With GGA-PBEsol, we obtain for B-site Cl in BBa2GePt6 [R-3m, no. 166] (1 in 4) a lattice parameter a of 6.187 Å, a unit-cell parameter c of 17.82 Å, a ⟨dNN⟩ (dopant site, 6-fold coordination) of 2.602 Å and a change in average atomic volume of 3.671 %. With r²SCAN, we obtain for Ir substituting for Rh in KRhTe2 [P-3m1] (1 in 9) a lattice parameter a of 4.101 Å, a unit-cell parameter c of 7.759 Å, a ⟨dNN⟩ (dopant site, 6-fold coordination) of 2.699 Å and a change in average atomic volume of -0.005 %. Calculations on Hf3P [Cmcm, no. 63] with r²SCAN yield a lattice parameter a of 3.503 Å, a unit-cell edge length b of 10.37 Å and a unit-cell parameter c of 8.427 Å. Calculations on Se-site S in a sheet of SeSi2 (1 in 16) with HSE yield a lattice parameter a of 3.590 Å, a unit-cell edge length b of 3.921 Å, a thickness d from the bottommost to the topmost atom of 7.003 Å, a ⟨dNN⟩ (dopant site, 2-fold coordination) of 2.177 Å and a relative change in area per atom of -0.274 %. With r²SCAN, we obtain for C-site O (site 2 of 5) in 15R-CSi (1 in 35) a lattice parameter a of 3.079 Å, a unit-cell parameter c of 37.80 Å, a ⟨dNN⟩ (dopant site, 4-fold coordination) of 2.005 Å and a change in average atomic volume of 0.126 %. With r²SCAN, we obtain for Al2GaN3 [P31m, no. 157] a lattice parameter a of 5.422 Å and a unit-cell parameter c of 5.059 Å. Calculations on In-site Sn in CInTiV [P-3m1, no. 164] (1 in 8) with r²SCAN yield a lattice parameter a of 3.088 Å, a unit-cell parameter c of 13.70 Å, a ⟨dNN⟩ (dopant site, 12-fold coordination) of 3.017 Å and a change in average atomic volume of 0.028 %. Calculations on Ba2BrInO3 [P4/nmm, no. 129] with HSE yield a lattice parameter a of 4.249 Å and a unit-cell parameter c of 15.77 Å. Calculations on Si substituting for Al (site 3 of 4) in Ru5Rh2Al7 [P2/m] (1 in 14) with r²SCAN yield a lattice parameter a of 6.661 Å, a unit-cell edge length b of 2.969 Å, a unit-cell parameter c of 9.401 Å, a ⟨dNN⟩ (dopant site, 8-fold coordination) of 2.534 Å and a change in average atomic volume of -0.629 %. With r²SCAN, we obtain for AlBNi3Y [P6/mmm, no. 191] a lattice parameter a of 5.178 Å and a unit-cell parameter c of 6.653 Å. Calculations on Ag-site Na in Ag2GeS4Sr [I222, no. 23] (1 in 8) with HSE yield a lattice parameter a of 6.858 Å, a unit-cell edge length b of 6.994 Å, a unit-cell parameter c of 7.668 Å, a ⟨dNN⟩ (dopant site, 5-fold coordination) of 2.869 Å and a change in average atomic volume of 0.532 %. With r²SCAN, we obtain for Ge3Ga2Si31 [Fmm2] (middle pair) a lattice parameter a of 9.524 Å, a unit-cell edge length b of 11.69 Å, a unit-cell parameter c of 27.91 Å and a minimum distance between the two gallium atoms of 3.224 Å. With r²SCAN, we obtain for Mg-site Ga in Cd2HgMgSe4 [I-42m, no. 121] (12.5% Ga) a lattice parameter a of 6.099 Å, a unit-cell parameter c of 12.21 Å, a ⟨dNN⟩ (dopant site, 4-fold coordination) of 2.464 Å and a change in average atomic volume of 0.203 %. Calculations on AuSbSn [Pbca, no. 61] with r²SCAN yield a lattice parameter a of 6.717 Å, a unit-cell edge length b of 6.812 Å, a unit-cell parameter c of 13.26 Å, a density ρ of 9.578 g cm⁻³, an average nearest-neighbor distance ⟨dNN⟩ of 2.743 Å and a closest atom–atom distance of 2.743 Å. Calculations on Cl substituting for Se (next to 1 Ge, 3 Li and 2 Zr) in Li2GeZrSe4 [P2/m] (1 in 16) with r²SCAN yield a lattice parameter a of 6.697 Å, a unit-cell edge length b of 3.874 Å, a unit-cell parameter c of 6.883 Å, a ⟨dNN⟩ (dopant site, 6-fold coordination) of 2.885 Å and a change in average atomic volume of -0.148 %. With r²SCAN, we obtain for InPd2Zr3 [P4/mmm, no. 123] a lattice parameter a of 3.191 Å, a unit-cell parameter c of 11.60 Å, a density ρ of 8.452 g cm⁻³, an average nearest-neighbor distance ⟨dNN⟩ of 2.923 Å and a closest atom–atom distance of 2.828 Å. With r2SCAN+D3(BJ), we obtain for WMoS3Se [P-1] a lattice parameter a of 3.200 Å, a unit-cell edge length b of 5.541 Å and a unit-cell parameter c of 12.98 Å. Calculations on P-site Si in InKP2S7 [C2, no. 5] (1 in 6) with r²SCAN yield a lattice parameter a of 8.862 Å, a unit-cell edge length b of 9.970 Å, a unit-cell parameter c of 6.617 Å, a ⟨dNN⟩ (dopant site, 4-fold coordination) of 2.129 Å and a change in average atomic volume of 0.473 %. With r²SCAN, we obtain for Pb substituting for Ge in Ti2TaGe [P4/mmm] (1 in 8) a lattice parameter a of 3.359 Å, a unit-cell parameter c of 5.902 Å, a ⟨dNN⟩ (dopant site, 10-fold coordination) of 2.875 Å and a change in average atomic volume of 1.844 %. Calculations on Al2Ga5P4Sb3 [Cm, no. 8] with r²SCAN yield a lattice parameter a of 7.049 Å, a unit-cell edge length b of 4.070 Å and a unit-cell parameter c of 23.50 Å. Calculations on Ba-site Sr (next to 2 Ga and 6 Pt) in Ba3GaPt3 [P-1, no. 2] (1 in 12) with r²SCAN yield a lattice parameter a of 4.476 Å, a unit-cell edge length b of 6.363 Å, a unit-cell parameter c of 14.97 Å, a ⟨dNN⟩ (dopant site, 8-fold coordination) of 3.318 Å and a change in average atomic volume of -0.833 %. With HSE, we obtain for Al2CaMg2N4 [Cm, no. 8] a lattice parameter a of 11.28 Å, a unit-cell edge length b of 3.261 Å, a unit-cell parameter c of 8.019 Å, a density ρ of 3.075 g cm⁻³, an average nearest-neighbor distance ⟨dNN⟩ of 1.992 Å and an avg. distance from Ca to its 6 NNs of 2.603 Å. With HSE, we obtain for Cd2GeSe4 [I-4, no. 82] a lattice parameter a of 5.753 Å and a unit-cell parameter c of 11.60 Å. Calculations on Zr-site Au (8-fold site) in D88 Si3Zr5 (1 in 20) with r²SCAN yield a lattice parameter a of 7.978 Å, a unit-cell parameter c of 5.568 Å, a ⟨dNN⟩ (dopant site, 8-fold coordination) of 2.850 Å and a change in average atomic volume of -0.541 %.